inward diffusion of F at the Rh(100) surface, 1.7 F atoms/nm², from its most stable site on the surface to that 2.15 to 4.3 Å deep by BEEF-vdW on rescaled rev-vdW-DF2 geometries (remark: not checked against measurements; the saddle leads to a state with a displaced host atom) => overall energy barrier without zero-point correction 5.16 eV
SnF₄ (001) surface, ligand transfer F* + BCl3 → Cl* + BFCl2, which hands Cl to a top Sn atom (originally bonded to 6 F; already with 2 Cl in place of as many F), 1.65 nm² surface cell by HSE06-D3(BJ)//r²SCAN+rVV10 (remark: r2SCAN+rVV10 missed its lab check on barriers; includes a rearrangement after desorption) => Ea,overall (largest rise from any state to a later one, incl. desorption) 0.72 eV
α-quartz SiO₂(0001), fully dehydroxylated, Si–O–Si bridged, etch step (*O)2SiF2 + HF(g) + NH3(g) → (*O)SiF3 + *OH + NH3(g) (HF breaking the Si-O back bond, with NH3 as the proton's relay; once the site has reacted with 2 HF), 1.44 nm² surface cell by HSE06-D3(BJ)//r²SCAN+rVV10 with a CCSD(T) cluster correction (remark: r2SCAN+rVV10 missed its lab check on barriers; a barrierless path may exist; a better way to the gas may need less; a higher saddle may lie on the way; the saddle covers only a later part of the step) => effective activation energy Ea,eff (largest rise from any state to any subsequent state, desorption included) 0.91 eV
fluorinated (111)-oriented slab of bixbyite In₂O₃ with 3.4 × 10¹⁴ fluorine atoms per cm², ligand transfer F* + HBr → Br* + HF, which hands Br to a top In atom (originally bonded to 3 O and 3 F), 1.78 nm² surface cell by rev-vdW-DF2//r²SCAN+rVV10 (remark: r2SCAN+rVV10 missed its lab check on barriers; a barrierless path may exist; a more strongly bound state lies off this path; the reagent may bind far more strongly at the surface's O) => Ea,overall (largest rise from any state to a later one, incl. desorption) 0.48 eV
outward N diffusion at Ti(0001), N areal density 1.9 nm⁻², from the energetically preferred site 2.15–4.3 Å below the surface to that in the top 2.15 Å by RPBE on rescaled rev-vdW-DF2 geometries (remark: the same calculation in rev-vdW-DF2 missed its lab check; magnetic, but relaxed without spin) => overall energy barrier without zero-point correction 2.25 eV
hydroxylated wurtzite ZnO(0001), with 5.6 bridging OH per nm², reaction O-H* + SnBr4 → O-SnBr3* + HBr (first ligand exchange), 1.08 nm² cell by HSE06-D3(BJ)//r²SCAN+rVV10 (remark: r2SCAN+rVV10 missed its lab check on barriers; a higher saddle may lie on the way; the path ends above the lowest product, and the step's own rise may be far lower; the polar slab has an unscreened field; the saddle covers only a later part of the step; the saddle may be that of another motion) => Ea,overall incl. desorption (largest energy increase from any state to a later one) 2.87 eV
β-Si₃N₄ (0001) surface with NH₂ and NH densities of 6.0 and 6.0 nm⁻², respectively, reaction N-H* + Ni(iPr-amd)2 → N-Ni(iPr-amd)* + HiPr-amd (first ligand exchange; iPr-amd = N,N'-diisopropylacetamidinato), 1.50 nm² surface cell by ωB97M-V//r²SCAN+rVV10 (remark: r2SCAN+rVV10 missed its lab check on barriers; a higher saddle may lie on the way; a spin crossing wasn't calculated; the path ends above the lowest product, and the step's own rise may be far lower) => Ea,overall incl. desorption (largest energy increase from any state to a later one) 1.80 eV
surface-fluorinated monoclinic HfO₂(1̄11) (F coverage: 18.3 atoms/nm²), ligand transfer F* + SiH4 → H* + SiH3F, which hands H to a top Hf atom (originally bonded to 5 F and 3 O), 1.31 nm² surface cell by r²SCAN+rVV10 (remark: this method missed its lab check on barriers; the product has a lower form; the starting site has a lower form; the surface is metastable, as it has a lower form) => Ea,overall (largest rise from any state to a later one, incl. desorption) 1.39 eV
OH-terminated amorphous Ta₂O₅ (4.7 OH nm⁻²), reaction O-H* + Hf(NEtMe)4 → O-Hf(NEtMe)3* + HNEtMe (first ligand exchange), 1.27 nm² supercell by rev-vdW-DF2//r²SCAN+rVV10 (remark: r2SCAN+rVV10 missed its lab check on barriers; no saddle was found; one patch of a glass that a learned potential made) => overall ΔE‡ including the desorption step (greatest rise from any state to any that follows it) 0.73 eV
inward diffusion of O at the C49-TiSi₂(021) surface terminated by Si, axes a < c < b, the most weakly bound atom of an adsorbed layer of 4.9 O atoms/nm² (4 per cell), with the others left on the surface, from its most stable site on the surface to that up to 2.37 Å deep by rev-vdW-DF2 (remark: not checked against measurements; the real surface would probably be partly covered by its own adatoms) => overall energy barrier without zero-point correction 2.16 eV, zero-point vibrational energy (ZPVE) correction to the barrier height -0.02 eV, frequency factor at 300 °C 8.4e+12 s⁻¹
bare GaP(110), etch step (*P)2(*PH)GaBr → the surface without it + GaBr(g) (GaBr leaving; once the site has reacted with 1 HBr), 1.25 nm² cell by HSE06-D3(BJ)//r²SCAN+rVV10 (remark: not checked against measurements; a spin crossing wasn't calculated; it's only for a move to another site; the saddle may be that of another motion) => Ea,overall (largest rise from any state to a later one, incl. desorption) 3.53 eV
(110) ZnF₂ with one additional ZnF₂ unit, ligand transfer F* + BCl3 → Cl* + BFCl2, which hands Cl to the added Zn atom (originally bonded to 5 F), 1.65 nm² surface cell by RPBE//r²SCAN+rVV10 (remark: r2SCAN+rVV10 missed its lab check on barriers; the product has a lower form) => Ea,overall (largest rise from any state to a later one, incl. desorption) 0.00 eV
inward diffusion of Si at the Al-terminated γ-TiAl(110) surface, indices of the four-atom cell, 1.5 Si atoms/nm², from its most stable site on the surface to that up to 2.15 Å deep by rev-vdW-DF2 (remark: not checked against measurements; metastable, as a structure with a displaced host atom lies lower; a whole plane shifted sideways, so it may depend on the slab's size; a lower route may have been missed; the saddle leads to a state with a displaced host atom) => overall energy barrier without zero-point correction 1.89 eV
hydroxylated hexagonal La2O3(0001), with 10.0 OH per nm², reaction O-H* + TiCl4 → O-TiCl3* + HCl (first ligand exchange), 1.20 nm² cell by RPBE//r²SCAN+rVV10 (remark: r2SCAN+rVV10 missed its lab check on barriers; other bonds change too; the path ends above the lowest product, and the step's own rise may be far lower; the products lie above the transition state; the saddle covers only part of the step) => Ea,overall incl. desorption (largest energy increase from any state to a later one) 0.82 eV
otherwise hydrogen-covered germanium (001)-(2×1) surface, reaction GeCl3* + H* → GeCl2* + HCl(g) (elimination from an adsorbed fragment; the group's Cl leaves with the other site's H) at neighbouring atoms of two dimers in one row (Ge-GeCl3 and Ge-H), 2.56 nm² surface cell by r²SCAN+rVV10 (remark: not checked against measurements; the path ends above the lowest product, and the step's own rise may be far lower; the path's product lies well above the lowest) => Ea,overall incl. desorption (largest energy increase from any state to a later one) 2.30 eV
Cl diffusion into the Al-terminated Al₃Ti(110) surface, Cl at 1.4 atoms/nm², initial state the most stable surface site, final state the most stable site 2.15–5 Å beneath the surface by RPBE on rescaled rev-vdW-DF2 geometries (remark: not checked against measurements; the saddle leads to a state with a displaced host atom) => overall energy barrier without zero-point correction 5.80 eV
ScF3(100) at its fivefold site, ligand transfer F* + SiBr4 → Br* + SiFBr3, which hands Br to a top Sc atom (originally bonded to 5 F), 1.62 nm² cell by RPBE//r²SCAN+rVV10 (remark: r2SCAN+rVV10 missed its lab check on barriers; a more strongly bound state lies off this path) => Ea,overall (largest rise from any state to a later one, incl. desorption) 0.89 eV
clean TiO₂(110) (rutile), etch step *OH + *OH → *O + H2O(g) (H2O forming from OH and a neighbouring OH; once the site has reacted with 2 HCl), 1.15 nm² surface cell by rev-vdW-DF2//r²SCAN+rVV10 (remark: not checked against measurements; a better way to the gas may need less; sensitive to the slab's thickness; the initial surface may have a lower form) => Ea,overall (largest rise from any state to a later one, incl. desorption) 1.90 eV
bare GaN(10-10), etch step *NH2 + *NH → *N + NH3(g) (NH3 forming from NH2 and a neighbouring NH; once the site has reacted with 3 HBr), 0.99 nm² cell by RPBE//r²SCAN+rVV10 (remark: not checked against measurements; a better way to the gas may need less; a higher saddle may lie on the way; includes a rearrangement after desorption; the initial surface may have a lower form) => effective activation energy Ea,eff (largest rise from any state to any subsequent state, desorption included) 2.94 eV
InF₃ (011̄2) surface, ligand transfer F* + BCl3 → Cl* + BFCl2, which hands Cl to a top In atom (originally bonded to 6 F), 1.17 nm² surface cell by rev-vdW-DF2//r²SCAN+rVV10 (remark: r2SCAN+rVV10 missed its lab check on barriers; a lower path may exist; a more strongly bound state lies off this path; the saddle may be that of another motion) => Ea,overall (largest rise from any state to a later one, incl. desorption) 0.22 eV
inward hopping of N atoms at the Al-terminated (001) facet of θ-CuAl₂, weakest-bound N_ads of 4 per cell (5.5 atoms nm⁻²), starting in the first 2.15 Å below the surface and ending 2.15–5 Å below it, both at minimum-energy sites, coadsorbates staying on the surface by rev-vdW-DF2 (remark: not checked against measurements; a whole plane shifted sideways, so it may depend on the slab's size) => overall energy barrier without zero-point correction 0.94 eV, zero-point vibrational energy (ZPVE) correction to the barrier height -0.03 eV, frequency factor at 300 °C 8.1e+12 s⁻¹
migration of the S atom from a deeper site toward the Si-terminated (011) surface of IrSi, lattice setting b < a < c, 1.3 × 10¹⁴ S atoms/cm², initial state the most stable site at depth ≤ 2.15 Å, final state the most stable surface site by r²SCAN+rVV10 on rescaled rev-vdW-DF2 geometries (remark: not checked against measurements; metastable, as a structure with a displaced host atom lies over 1 eV lower; a whole plane shifted sideways, so it may depend on the slab's size; a lower route may have been missed; the saddle leads to a state with a displaced host atom) => overall energy barrier without zero-point correction 0.62 eV
amorphous ZrF4, ligand transfer F* + Hhfac → hfac* + HF, which hands hfac to a top Zr atom (originally bonded to 6 F), 1.39 nm² cell by RPBE//r²SCAN+rVV10 (remark: r2SCAN+rVV10 missed its lab check on barriers; one site of one small amorphous model; other bonds change too; the saddle may be that of another motion) => Ea,overall (largest rise from any state to a later one, incl. desorption) 1.28 eV
in-diffusion of N at ferromagnetic Ni(111), 2.1 N nm⁻², initial state: lowest-energy site ≤ 2.15 Å deep, final state: lowest-energy site 2.15–4.3 Å deep by BEEF-vdW on rescaled rev-vdW-DF2 geometries (remark: the same calculation in rev-vdW-DF2 missed its lab check) => overall energy barrier without zero-point correction 1.86 eV